Computed values

According to PBEsol, Pt on Au's site at the 1/2⟨110⟩ 60° dislocation in Au (space group Fm-3m) (Burgers vector 1/2⟨110⟩, line along ⟨110⟩, glide plane (111), one defect per 8.7 Å of line) has a Pt nearest-neighbour distance at the dislocation core of 2.74 angstrom, a net charge of Pt at the dislocation core from Löwdin population analysis of -0.12 e, a core-centre distance of the minimum-energy site of 5.8 angstrom and a ΔV/V (Voronoi) of its most favorable site in the clean core of -1.2 %.